Calculated properties

formula, space group, case, theory, calculated band gap [eV]
Au1 Bi2 Ca1, P4/nmm, "(101) face, film 12.6 angstroms in thickness", HSE06, 0.00